At the HISS level, interstitial hydrogen near the interface between GeO<sub>2</sub> and Ge(001) (2.5 Å into the Ge from interface 2, bonded to 1 O at charge +1, bonded to 1 Ge at charge -1) (remark: one site in one model; a metastable level in HSE06; includes a wider rearrangement of the stack; not converged with the cell's size; its depth differs with its charge; the same calculation in HSE06 missed its lab check) shows a trap energy E<sub>T</sub> − E<sub>V</sub> for the +1/0 transition, referenced to the Ge valence band of 0.67 eV.

At the HSE06 level, V_Ge near the Al<sub>2</sub>O<sub>3</sub>/Ge(001) interface (0.6 Å into the Ge from interface 1, the upper (001) face of Ge against Al2O3, at a site bonded to 2 Ge + 2 O) (remark: one site in one model; includes a wider rearrangement of the stack; the carrier is trapped on other atoms nearby; its rebonding leaves an atom further out short of a bond; not converged with the cell's size; this method missed its lab check) shows a trap energy E<sub>T</sub> − E<sub>V</sub> for the -1/-2 transition, referenced to the Ge valence band of 0.33 eV, a thermodynamic transition level (-1/-2), energy below the conduction band minimum of Ge of 0.33 eV, a (-1/-2) charge transition level above the a-Al<sub>2</sub>O<sub>3</sub> VBM of 2.61 eV and a (-1/-2) charge transition level below the CBM of amorphous Al<sub>2</sub>O<sub>3</sub> of 2.83 eV.

According to HSE06, V_Ge near the HfO<sub>2</sub>/Ge(001) interface (1.8 Å into the Ge from interface 1, the upper (001) face of Ge against HfO2, at a site bonded to 4 Ge) (remark: one site in one model; one charge is only metastable; the defect moves or rebonds away from this site; includes a wider rearrangement of the stack; this method missed its lab check) has a trap energy E<sub>T</sub> − E<sub>V</sub> for the +4/+3 transition, referenced to the Ge valence band of -0.04 eV, a thermodynamic transition level (+4/+3), energy below the conduction band minimum of Ge of 0.70 eV, a (+4/+3) charge transition level above the a-HfO<sub>2</sub> VBM of 1.83 eV and a (+4/+3) charge transition level below the CBM of amorphous HfO<sub>2</sub> of 3.72 eV.